Calculated properties

[HSE06] wurtzite AlN (space group P6₃mc, no. 186), Zn-vacancy pair (ZnAl–VAl), charge -1, spin 3/2, about Cs symmetry, nucleus: Al with 4 N at 1.87 to 1.89 Å, 3.75 Å from the atom with the most spin, mean of 2 alike (remark: the isotropic part lacks core polarization): isotropic ²⁷Al hyperfine coupling a = -8.86 MHz, axial ²⁷Al hyperfine coupling b (A∥ = a + 2b) = 0.36 MHz